Relaxed structures from a DFT study of a Si vacancy near the interface of nitrided SiO2 on the polar faces of 4H-SiC

They can include metastable forms and reference structures, such as a clean host or a free molecule. Learned potentials proposed many of the starting structures, and made any amorphous part.

A periodic cell (C83H3N13O62Si121, charge +4), relaxed in r2SCAN:
282
Lattice="11.0972 0 0 -0.4268 11.089 0 -0.4669 -0.38 26.8402" pbc="T T T"
C 7.983 0.736 0.547
C 3.259 7.278 0.639
C 0.237 7.941 0.643
C 2.023 2.09 0.715
C 6.315 6.535 0.738
C 10.122 2.971 0.793
N 5.004 1.412 0.936
C 1.205 5.073 0.863
N 8.39 8.822 0.906
N 5.405 9.612 0.877
N 10.546 11.007 0.913
N 7.085 3.64 0.977
N 4.18 4.306 0.982
N 9.236 5.858 1.014
N 2.457 10.3 0.953
Si 7.109 10.062 1.245
Si 9.716 1.179 1.298
Si 6.68 1.933 1.348
Si 5.032 7.924 1.288
Si 2.003 8.639 1.342
Si 10.049 9.349 1.302
Si 1.577 0.377 1.36
Si 3.747 2.611 1.359
Si 0.755 3.348 1.419
Si 8.767 4.158 1.422
Si 5.825 4.791 1.438
Si 2.929 5.511 1.43
Si 8.055 7.118 1.409
Si 4.146 10.812 1.367
Si -0.166 6.254 1.462
C 9.688 1.162 3.215
C 4.982 7.803 3.189
C 1.999 8.527 3.22
C 10.139 9.265 3.217
C 7.129 10.06 3.189
C 1.582 0.414 3.261
C 6.71 1.887 3.252
C 3.711 2.621 3.267
C 0.742 3.364 3.295
C 8.826 4.116 3.297
C 5.849 4.856 3.307
C 2.876 5.594 3.297
C -0.123 6.321 3.313
C 7.969 7.087 3.283
C 4.142 10.771 3.262
Si 8.831 10.53 3.848
Si 6.273 0.179 3.89
Si 3.286 0.91 3.908
Si 0.296 1.641 3.889
Si 8.404 2.384 3.894
Si 5.419 3.117 3.909
Si 2.45 3.857 3.914
Si 10.539 4.59 3.913
Si 7.551 5.354 3.92
Si 4.577 6.09 3.904
Si 1.587 6.816 3.908
Si 9.688 7.57 3.909
Si 6.7 8.338 3.865
Si 3.713 9.057 3.881
Si 0.722 9.794 3.894
C 6.27 0.163 5.798
C 3.29 0.911 5.811
C 0.302 1.643 5.787
C 8.417 2.371 5.794
C 5.427 3.121 5.807
C 2.448 3.872 5.8
C 10.541 4.609 5.79
C 7.556 5.353 5.8
C 4.581 6.096 5.79
C 1.586 6.833 5.801
C 9.686 7.577 5.796
C 6.691 8.311 5.772
C 3.708 9.038 5.785
C 0.733 9.785 5.802
C 8.837 10.506 5.759
Si 1.589 0.432 6.43
Si 9.701 1.129 6.407
Si 6.709 1.884 6.424
Si 3.719 2.636 6.431
Si 0.733 3.379 6.384
Si 8.834 4.112 6.4
Si 5.855 4.854 6.42
Si 2.88 5.601 6.409
Si -0.129 6.337 6.402
Si 7.98 7.074 6.418
Si 4.996 7.809 6.422
Si 2.009 8.55 6.442
Si 10.12 9.293 6.428
Si 7.126 10.021 6.414
Si 4.133 10.756 6.437
C 1.595 0.465 8.348
C 9.712 1.109 8.303
C 6.708 1.879 8.316
C 3.716 2.65 8.337
C 0.702 3.417 8.255
C 8.821 4.113 8.271
C 5.856 4.853 8.309
C 2.885 5.609 8.289
C -0.139 6.352 8.276
C 7.988 7.075 8.312
C 4.996 7.808 8.313
C 10.134 9.302 8.334
C 7.126 10.016 8.309
C 2.002 8.564 8.35
C 4.116 10.754 8.354
Si 10.082 2.862 8.844
Si 8 0.641 8.941
Si 4.996 1.393 8.939
Si 1.986 2.219 8.948
Si 7.133 3.613 8.93
Si 4.158 4.377 8.938
Si 1.165 5.159 8.862
Si 9.272 5.824 8.928
Si 6.282 6.575 8.945
Si 8.42 8.798 8.947
Si -0.059 -0.083 8.99
Si 3.294 7.322 8.959
Si 0.291 8.044 8.961
Si 5.417 9.518 8.958
Si 2.384 10.295 9.005
C 10.132 2.813 10.686
C 1.197 5.127 10.717
C 8.049 0.62 10.837
C 4.991 1.363 10.829
C 7.162 3.594 10.823
C 4.168 4.366 10.847
C 9.29 5.793 10.826
C 6.294 6.563 10.841
C 8.435 8.8 10.841
C 3.293 7.306 10.865
C 0.285 8.003 10.869
C 5.389 9.505 10.854
C 0.145 -0.088 10.974
Si 0.805 3.33 10.992
C 2.253 10.358 10.982
Si 8.899 4.049 11.428
Si 9.789 1.13 11.476
Si 6.758 1.871 11.457
Si 3.902 2.676 11.514
Si 5.918 4.838 11.497
Si 2.855 5.565 11.504
Si -0.107 6.253 11.492
Si 8.017 7.044 11.452
Si 5.004 7.761 11.516
Si 1.965 8.455 11.534
Si 10.139 9.236 11.531
Si 7.122 10.002 11.479
Si 4.109 10.733 11.506
C 1.51 -0.064 11.683
C 0.869 3.207 12.726
C 1.615 0.288 13.207
C 9.755 1.13 13.344
C 6.72 1.853 13.311
C 3.714 2.559 13.332
C 8.951 4.002 13.329
C 8.023 7.024 13.306
C 5.943 4.802 13.398
C 2.858 5.463 13.422
C -0.087 6.191 13.43
C 4.994 7.693 13.426
C 1.993 8.426 13.386
C 10.12 9.26 13.41
C 7.128 9.979 13.354
C 4.173 10.666 13.356
Si 0.407 1.75 13.761
Si 2.26 3.683 13.838
Si -0.308 4.297 13.798
Si 3.355 0.813 13.926
Si 8.443 2.325 13.944
Si 7.712 5.293 13.934
Si 6.28 0.13 13.971
Si 5.482 3.1 14.014
Si 9.695 7.52 13.987
Si 6.725 8.23 13.998
Si 3.712 8.939 13.955
Si 8.813 10.516 13.982
Si 4.585 5.932 14.075
Si 1.599 6.674 14.117
Si 0.725 9.633 14.079
C 0.794 3.19 15.066
O 8.007 5.392 15.536
H 6.738 8.223 15.476
O 3.586 0.936 15.552
O 8.392 2.17 15.572
O 3.505 8.929 15.565
O 8.537 10.725 15.597
N 6.282 0.396 15.694
N 5.342 3.071 15.745
O 4.57 5.655 15.7
N 9.528 7.727 15.682
N 0.753 9.404 15.81
N 1.67 6.769 15.872
Si 7.907 0.743 16.229
H 0.736 3.167 16.152
Si 5 1.425 16.285
Si 2.16 8.416 16.325
Si 9.031 6.257 16.457
O 10.419 5.395 16.677
Si -0.614 8.746 16.72
Si 5.016 4.477 16.762
Si 0.649 6.219 17.201
O 6.143 5.15 17.714
O 0.063 7.655 17.716
O 7.892 0.866 17.796
O 3.91 3.91 17.831
O 8.259 6.707 17.764
O 2.608 8.419 17.841
O 9.769 9.661 17.83
O 4.828 1.474 17.886
Si 6.895 6.326 18.546
O 1.192 5.632 18.621
O 5.992 7.664 18.689
O 0.282 0.615 18.833
Si 3.968 2.57 18.767
O 2.485 1.99 18.99
Si 10.012 10.439 19.234
Si 7.618 0.366 19.309
O 6.017 10.332 19.335
Si 2.484 8.846 19.389
O 2.09 10.413 19.393
Si 1.715 0.722 19.591
Si 5.551 8.818 19.749
O 8.569 10.799 19.79
O 7.45 5.802 19.96
Si 0.703 6.358 20.037
O 3.964 8.741 20.009
O 10.165 6.2 20.123
O 1.441 7.821 20.101
O 7.431 1.718 20.167
O 4.639 2.786 20.209
O -0.378 9.775 20.571
Si 8.826 5.514 20.768
O 8.943 3.891 20.892
O 1.405 0.839 21.19
O 6.246 8.436 21.152
Si 7.933 2.707 21.361
O 1.223 5.627 21.394
Si 5.135 2.612 21.736
Si 0.2 10.644 21.838
O 6.553 3.377 21.915
O 5.417 1.067 22.156
O 8.608 6.151 22.238
O 7.565 10.454 22.175
O 8.668 1.847 22.529
Si 6.596 9.215 22.505
O 10.519 0.009 22.791
O 3.997 3.139 22.75
O 1.255 9.884 22.819
Si 8.972 0.33 23.006
Si 1.331 5.778 22.984
O 5.289 9.797 23.26
O 2.391 6.924 23.428
Si 5.266 0.232 23.528
Si 7.755 6.647 23.489
O 7.338 8.189 23.471
O 1.85 4.389 23.595
O 6.434 5.723 23.692
O -0.047 6.163 23.74
O 3.711 0.219 23.9
Si 3.21 3.663 24.041
Si 2.019 10.363 24.164
O 8.633 0.031 24.588
O 6.127 0.872 24.778
O 4.223 4.684 24.808
Si 5.315 5.864 24.823
O 8.669 6.594 24.823
O 4.595 7.322 24.768
Si 3.005 7.556 24.756
O 2.54 9.059 24.972
O 1.495 0.137 25.148
O 2.672 2.541 25.086
Si 10.144 6.064 25.057
O -0.049 2.19 25.21
O 8.256 2.402 25.355
Si 7.592 0.893 25.483
O 9.989 4.504 25.479
Si 1.429 1.67 25.661
Si 9.73 2.933 25.799
O 2.524 6.707 26.129
O -0.251 7.204 26.117
O 6.142 5.898 26.23
H 0.787 4.686 26.613

A periodic cell (C83H3N13O62Si121, charge +4), relaxed in r2SCAN:
282
Lattice="11.0972 0 0 -0.4268 11.089 0 -0.4669 -0.38 26.8402" pbc="T T T"
C 7.966 0.716 0.528
C 3.251 7.267 0.643
C 0.215 7.931 0.644
C 2.003 2.07 0.708
C 6.306 6.52 0.736
C 10.108 2.953 0.782
N 4.984 1.392 0.917
C 1.192 5.059 0.854
N 8.364 8.798 0.884
N 5.385 9.587 0.859
N 2.435 10.272 0.936
N 10.525 10.983 0.891
N 7.071 3.623 0.966
N 4.166 4.288 0.973
N 9.224 5.84 1.005
Si 7.088 10.035 1.224
Si 1.556 0.349 1.338
Si 9.7 1.155 1.279
Si 6.661 1.914 1.326
Si 3.73 2.594 1.344
Si 5.014 7.893 1.273
Si 1.984 8.601 1.323
Si 10.028 9.318 1.273
Si 4.124 10.785 1.345
Si 0.74 3.334 1.406
Si 8.755 4.143 1.411
Si 5.812 4.777 1.426
Si 2.916 5.499 1.421
Si 8.034 7.096 1.396
Si -0.179 6.24 1.453
C 1.557 0.388 3.238
C 9.662 1.142 3.192
C 6.687 1.869 3.23
C 4.965 7.782 3.183
C 1.983 8.501 3.206
C 10.11 9.239 3.191
C 7.107 10.037 3.168
C 4.124 10.747 3.24
C 3.69 2.601 3.253
C 0.726 3.346 3.281
C 8.812 4.1 3.289
C 5.83 4.836 3.298
C 2.859 5.57 3.293
C -0.138 6.294 3.31
C 7.95 7.065 3.272
Si 6.678 8.314 3.847
Si 0.7 9.752 3.845
Si 8.811 10.502 3.817
Si 6.257 0.158 3.86
Si 3.266 0.884 3.872
Si 0.272 1.623 3.852
Si 8.382 2.367 3.864
Si 5.401 3.097 3.888
Si 2.43 3.833 3.904
Si 10.528 4.564 3.91
Si 7.531 5.334 3.908
Si 4.559 6.07 3.895
Si 1.572 6.794 3.895
Si 9.667 7.541 3.885
Si 3.695 9.029 3.856
C 0.268 1.625 5.745
C 0.7 9.735 5.743
C 8.811 10.486 5.734
C 6.257 0.151 5.77
C 3.264 0.882 5.774
C 8.387 2.366 5.762
C 5.406 3.1 5.791
C 2.428 3.841 5.805
C 10.535 4.574 5.806
C 7.53 5.331 5.795
C 4.558 6.075 5.792
C 1.57 6.807 5.799
C 9.66 7.536 5.775
C 6.668 8.292 5.763
C 3.691 9.02 5.769
Si 1.539 0.382 6.321
Si 9.661 1.125 6.348
Si 6.69 1.872 6.397
Si 3.705 2.601 6.406
Si 0.723 3.334 6.395
Si 8.81 4.095 6.383
Si 5.826 4.83 6.413
Si 2.858 5.574 6.406
Si -0.148 6.314 6.389
Si 7.949 7.054 6.399
Si 4.971 7.794 6.408
Si 1.99 8.535 6.405
Si 10.088 9.255 6.368
Si 7.102 10.008 6.389
Si 4.124 10.747 6.391
C 1.507 0.375 8.179
C 9.654 1.125 8.236
C 6.703 1.88 8.295
C 3.71 2.595 8.315
C 0.722 3.335 8.34
C 8.808 4.107 8.265
C 5.817 4.826 8.316
C 2.858 5.577 8.305
C -0.15 6.324 8.279
C 7.949 7.052 8.304
C 4.967 7.793 8.315
C 1.988 8.554 8.345
C 10.083 9.25 8.27
C 7.097 10.005 8.298
C 4.123 10.757 8.303
Si 10.054 2.846 8.832
Si 10.925 -0.11 8.851
Si 7.971 0.637 8.914
Si 5.02 1.384 8.948
Si 2.005 2.015 8.871
Si 7.115 3.608 8.923
Si 1.146 5.116 8.867
Si 9.244 5.824 8.908
Si 6.243 6.553 8.94
Si 3.267 7.303 8.941
Si 0.272 8.043 8.914
Si 8.379 8.776 8.924
Si 5.386 9.512 8.946
Si 2.369 10.328 8.877
Si 4.117 4.321 8.953
C 2.889 0.008 10.636
C 2.541 1.368 10.637
C 10.777 -0.148 10.72
C 10.029 2.851 10.694
C 1.146 5.152 10.748
C 8.025 0.63 10.82
C 7.144 3.635 10.825
C 9.261 5.828 10.822
C 6.243 6.549 10.845
C 0.267 8.054 10.841
C 8.39 8.781 10.831
C 5.167 1.409 10.86
C 4.105 4.278 10.875
C 3.268 7.285 10.866
C 5.362 9.511 10.86
Si 0.535 3.498 11.148
Si 8.828 4.108 11.436
Si 7.965 7.051 11.448
Si 9.738 1.169 11.468
Si 6.804 1.922 11.486
Si 5.849 4.819 11.497
Si 2.843 5.502 11.518
Si -0.163 6.299 11.493
Si 4.986 7.772 11.523
Si 10.104 9.285 11.513
Si 7.107 10.011 11.473
Si 4.181 10.842 11.519
Si 3.809 2.511 11.551
Si 1.896 8.221 11.616
C 0.942 3.129 12.761
C 9.77 1.16 13.336
C 6.752 1.89 13.345
C 8.945 4.04 13.336
C 8.007 7.05 13.307
C 3.756 2.569 13.445
C 5.927 4.821 13.4
C 2.847 5.486 13.43
C -0.1 6.233 13.42
C 4.978 7.72 13.433
C 1.979 8.497 13.393
C 10.131 9.299 13.403
C 7.127 10.008 13.357
C 4.147 10.726 13.403
Si -0.339 4.367 13.826
Si 0.392 1.764 13.919
Si 2.298 3.703 13.874
Si 7.685 5.323 13.939
Si 6.301 0.171 14.001
C 1.603 0.393 14.015
Si 8.463 2.352 13.963
Si 9.674 7.568 13.988
Si 6.714 8.262 14
Si 3.715 8.986 13.963
Si 8.826 10.543 13.968
Si 5.494 3.123 14.056
Si 4.584 5.952 14.086
Si 1.582 6.677 14.136
Si 3.387 0.876 14.179
Si 0.707 9.707 14.168
C 0.756 3.337 15.076
O 7.975 5.41 15.541
H 6.725 8.253 15.479
O 8.5 2.189 15.59
O 3.475 8.931 15.57
O 8.626 10.733 15.594
N 6.394 0.427 15.729
O 4.558 5.663 15.707
N 9.514 7.732 15.687
O 3.763 0.981 15.765
N 5.476 3.122 15.797
N 1.655 6.749 15.882
N 0.737 9.328 15.876
Si 8.018 0.758 16.247
H 0.669 3.358 16.16
Si 5.187 1.494 16.395
Si 2.164 8.383 16.36
Si 9.014 6.26 16.455
O 10.401 5.386 16.655
Si 5.047 4.505 16.783
Si 10.457 8.717 16.771
Si 0.628 6.193 17.22
O 6.147 5.201 17.739
O 7.997 0.88 17.813
O 3.931 3.917 17.83
O 8.283 6.713 17.78
O 0.029 7.612 17.754
O 2.637 8.328 17.863
O 9.744 9.644 17.869
O 5.052 1.572 17.999
O 1.179 5.596 18.628
Si 6.915 6.36 18.568
O 6.031 7.71 18.678
O 0.34 0.592 18.802
Si 4.043 2.601 18.802
O 2.589 1.926 18.952
Si 10.04 10.452 19.25
Si 7.665 0.403 19.328
O 6.073 10.357 19.339
Si 2.522 8.805 19.403
O 2.118 10.365 19.36
Si 1.776 0.69 19.563
O 9.052 -0.218 19.836
Si 5.595 8.847 19.755
O 7.459 5.827 19.978
O 4.007 8.749 20.013
O 10.173 6.208 20.14
Si 0.712 6.334 20.055
O 1.478 7.784 20.116
O 7.437 1.755 20.17
O 4.629 2.887 20.262
O -0.344 9.768 20.568
Si 8.832 5.532 20.791
O 8.95 3.91 20.909
O 6.295 8.444 21.146
O 1.458 0.821 21.159
Si 7.945 2.724 21.382
O 1.225 5.593 21.405
Si 5.144 2.641 21.773
Si 0.233 10.647 21.83
O 6.572 3.386 21.957
O 5.413 1.079 22.14
O 7.587 10.459 22.183
O 8.605 6.174 22.251
O 8.691 1.852 22.53
Si 6.614 9.222 22.509
O 10.548 0.029 22.769
O 4.009 3.139 22.797
O 1.275 9.879 22.811
Si 9 0.336 23.007
Si 1.322 5.764 22.998
O 5.285 9.801 23.221
O 2.377 6.918 23.43
Si 5.266 0.232 23.508
Si 7.743 6.652 23.504
O 7.334 8.198 23.492
O 1.843 4.38 23.615
O 6.416 5.732 23.682
O -0.067 6.147 23.731
O 3.715 0.22 23.893
Si 3.204 3.665 24.074
Si 2.029 10.357 24.164
O 8.659 0.031 24.587
O 6.139 0.857 24.753
O 4.212 4.691 24.832
Si 5.308 5.869 24.827
O 8.653 6.578 24.833
O 4.588 7.325 24.761
Si 2.995 7.544 24.763
O 2.545 9.055 24.969
O 1.492 0.131 25.134
O 2.665 2.534 25.105
Si 10.133 6.054 25.058
O -0.06 2.176 25.198
O 8.245 2.394 25.345
Si 7.595 0.879 25.473
O 9.979 4.489 25.467
Si 1.415 1.659 25.659
Si 9.72 2.922 25.79
O 2.511 6.693 26.12
O -0.26 7.176 26.109
O 6.145 5.888 26.222
H 0.776 4.68 26.604

A periodic cell (C83H3N13O62Si121), relaxed in r2SCAN:
282
Lattice="11.0972 0 0 -0.4268 11.089 0 -0.4669 -0.38 26.8402" pbc="T T T"
C 7.968 0.702 0.545
C 2.011 2.061 0.713
C 3.271 7.292 0.703
C 0.194 7.951 0.692
C 10.111 2.941 0.797
C 6.325 6.518 0.766
N 4.986 1.38 0.929
C 1.197 5.062 0.868
N 8.356 8.788 0.894
N 5.386 9.567 0.874
N 2.431 10.251 0.946
N 10.526 10.972 0.901
N 7.074 3.611 0.975
N 4.173 4.288 0.979
N 9.233 5.828 1.012
Si 9.71 1.136 1.311
Si 5.01 7.855 1.293
Si 1.977 8.553 1.341
Si 10.028 9.29 1.302
Si 7.085 10.009 1.261
Si 1.559 0.327 1.364
Si 6.662 1.905 1.356
Si 3.739 2.592 1.369
Si 0.746 3.336 1.427
Si 8.757 4.138 1.433
Si 5.822 4.779 1.445
Si 2.925 5.519 1.434
Si 8.033 7.079 1.415
Si 4.12 10.76 1.369
Si -0.175 6.255 1.472
C 9.662 1.135 3.213
C 6.689 1.859 3.249
C 4.973 7.775 3.21
C 1.973 8.5 3.239
C 10.106 9.24 3.217
C 7.108 10.031 3.191
C 1.558 0.382 3.252
C 3.691 2.596 3.264
C 0.725 3.34 3.293
C 8.809 4.09 3.298
C 5.832 4.832 3.312
C 2.86 5.569 3.302
C -0.136 6.294 3.321
C 7.964 7.06 3.29
C 4.12 10.737 3.256
Si 8.817 10.488 3.85
Si 6.254 0.142 3.886
Si 3.266 0.876 3.897
Si 0.277 1.609 3.883
Si 8.388 2.354 3.895
Si 5.403 3.092 3.908
Si 2.433 3.836 3.919
Si 10.522 4.571 3.919
Si 7.535 5.33 3.928
Si 4.557 6.065 3.92
Si 1.571 6.791 3.923
Si 9.675 7.539 3.921
Si 6.68 8.299 3.867
Si 3.69 9.011 3.873
Si 0.701 9.742 3.878
C 6.25 0.139 5.789
C 3.266 0.882 5.793
C 0.275 1.615 5.769
C 8.394 2.349 5.789
C 5.405 3.095 5.8
C 2.421 3.844 5.803
C 10.517 4.585 5.788
C 7.533 5.325 5.805
C 4.547 6.065 5.812
C 1.567 6.799 5.82
C 9.677 7.534 5.815
C 6.674 8.282 5.774
C 3.689 9.011 5.782
C 0.704 9.743 5.775
C 8.813 10.478 5.755
Si 1.553 0.381 6.388
Si 9.675 1.105 6.401
Si 6.687 1.862 6.418
Si 3.696 2.61 6.428
Si 0.696 3.356 6.384
Si 8.813 4.086 6.412
Si 5.828 4.828 6.426
Si -0.137 6.295 6.442
Si 7.96 7.049 6.421
Si 4.972 7.788 6.421
Si 1.986 8.528 6.433
Si 10.097 9.263 6.419
Si 7.105 9.999 6.407
Si 4.111 10.737 6.423
Si 2.84 5.564 6.451
C 0.664 3.366 8.231
C 1.551 0.387 8.262
C 9.683 1.086 8.278
C 6.686 1.865 8.304
C 3.685 2.618 8.323
C 8.809 4.092 8.277
C 5.825 4.829 8.31
C -0.127 6.287 8.342
C 7.965 7.047 8.311
C 4.968 7.784 8.311
C 1.983 8.543 8.339
C 10.104 9.261 8.318
C 7.099 9.995 8.302
C 4.099 10.74 8.331
C 2.829 5.563 8.353
Si 1.912 2.139 8.829
Si 7.977 0.629 8.93
Si 4.973 1.381 8.939
Si 10.071 2.828 8.908
Si 7.114 3.598 8.926
Si 9.252 5.8 8.932
Si 6.255 6.554 8.941
Si 8.392 8.775 8.935
Si 5.387 9.506 8.945
Si -0.109 -0.106 8.957
Si 4.127 4.344 8.967
Si 1.126 5.009 9.001
Si 3.262 7.301 8.959
Si 0.277 8.02 8.953
Si 2.369 10.29 8.979
C 9.971 2.751 10.681
C 7.988 0.588 10.829
C 5.024 1.375 10.825
C 7.109 3.61 10.811
C 9.273 5.791 10.825
C 6.275 6.571 10.841
C 8.401 8.784 10.831
C 5.353 9.51 10.848
C 0.008 -0.13 10.919
C 4.169 4.385 10.873
C 3.268 7.345 10.859
C 0.276 8.012 10.853
C 2.245 10.386 10.939
C 1.19 5.01 10.968
Si 1.623 2.18 11.089
Si 9.725 1.126 11.366
Si 6.73 1.875 11.424
Si 8.871 4.009 11.35
Si 7.998 7.043 11.426
Si 7.086 9.991 11.446
C 1.463 0.27 11.537
Si 3.817 2.636 11.498
Si 5.883 4.845 11.479
Si 2.89 5.617 11.502
Si -0.118 6.291 11.467
Si 4.983 7.779 11.494
Si 1.95 8.553 11.492
Si 10.116 9.262 11.477
Si 4.072 10.778 11.463
C 1.053 3.829 12.069
C 9.733 1.137 13.303
C 6.718 1.886 13.302
C 8.945 4.021 13.258
C 8.018 7.046 13.295
C 7.107 10.001 13.336
C 4.138 10.73 13.347
C 1.588 0.337 13.352
C 3.769 2.637 13.383
C 5.953 4.841 13.402
C 2.915 5.577 13.433
C -0.093 6.244 13.398
C 4.993 7.745 13.424
C 1.979 8.484 13.375
C 10.111 9.277 13.389
Si -0.297 4.349 13.453
Si 2.314 3.814 13.558
Si 0.322 1.597 13.802
Si 6.264 0.168 13.935
Si 8.44 2.363 13.894
Si 7.728 5.308 13.892
Si 9.693 7.543 13.949
Si 3.697 8.998 13.93
Si 8.798 10.51 13.932
Si 3.343 0.907 13.957
Si 5.478 3.143 14.01
Si 6.722 8.257 13.975
Si 4.619 5.991 14.08
Si 1.599 6.731 14.077
Si 0.712 9.695 14.056
C 0.778 3.238 14.578
O 8.431 2.189 15.536
O 8.037 5.376 15.508
H 6.748 8.244 15.457
O 3.609 0.994 15.597
O 3.496 8.972 15.555
O 8.551 10.739 15.562
N 6.297 0.419 15.68
H 0.719 3.244 15.668
O 4.61 5.696 15.72
N 9.544 7.714 15.664
N 5.415 3.103 15.771
N 0.731 9.425 15.812
N 1.668 6.803 15.859
Si 7.924 0.766 16.176
Si 5.041 1.467 16.28
Si 2.144 8.454 16.288
Si 9.07 6.231 16.41
Si 5.049 4.495 16.747
O 10.462 5.378 16.669
Si -0.618 8.739 16.696
Si 0.665 6.244 17.182
O 6.163 5.152 17.734
O 8.318 6.66 17.746
O 0.046 7.658 17.724
O 7.93 0.889 17.755
O 3.934 3.932 17.831
O 2.577 8.468 17.819
O 9.742 9.645 17.821
O 4.879 1.499 17.897
Si 6.944 6.329 18.516
O 1.209 5.659 18.618
O 6.067 7.689 18.642
O 0.346 0.579 18.765
Si 4.001 2.588 18.753
O 2.516 1.995 18.977
Si 10.033 10.444 19.196
Si 7.651 0.401 19.263
O 6.072 10.341 19.306
Si 2.512 8.856 19.37
O 2.154 10.431 19.454
Si 1.747 0.727 19.575
Si 5.6 8.825 19.705
O 9.046 -0.202 19.771
O 4.01 8.726 19.943
O 7.467 5.823 19.95
Si 0.717 6.377 20.034
O 7.427 1.745 20.127
O 10.175 6.216 20.125
O 1.472 7.837 20.098
O 4.641 2.804 20.212
O -0.368 9.786 20.544
Si 8.835 5.524 20.765
O 8.948 3.894 20.87
O 6.27 8.435 21.116
O 1.371 0.873 21.157
Si 7.932 2.713 21.34
O 1.217 5.652 21.398
Si 5.137 2.619 21.738
Si 0.198 10.661 21.818
O 6.558 3.388 21.899
O 5.447 1.074 22.141
O 7.587 10.433 22.139
O 8.591 6.137 22.23
O 8.66 1.834 22.494
Si 6.609 9.202 22.482
O 3.993 3.12 22.749
O 10.513 0.013 22.768
O 1.264 9.907 22.78
Si 8.963 0.322 22.997
Si 1.301 5.78 23.004
O 5.299 9.799 23.211
O 2.348 6.925 23.449
O 7.34 8.169 23.441
Si 5.277 0.229 23.512
Si 7.735 6.616 23.494
O 1.84 4.37 23.551
O 6.402 5.712 23.67
O -0.094 6.119 23.737
O 3.714 0.226 23.841
Si 3.193 3.658 24.039
Si 2.032 10.362 24.143
O 8.609 0.002 24.561
O 4.589 7.321 24.694
O 6.131 0.849 24.763
O 4.207 4.678 24.779
Si 5.299 5.866 24.833
O 8.638 6.55 24.812
Si 2.992 7.531 24.794
O 2.572 9.067 24.922
O 1.501 0.137 25.109
O 2.65 2.53 25.066
Si 10.123 6.051 25.097
O -0.062 2.163 25.205
O 8.259 2.358 25.341
Si 7.589 0.856 25.508
O 9.962 4.468 25.457
Si 1.417 1.655 25.677
Si 9.721 2.909 25.819
O 2.524 6.71 26.122
O -0.29 7.145 26.121
O 6.125 5.871 26.215
H 0.777 4.691 26.618
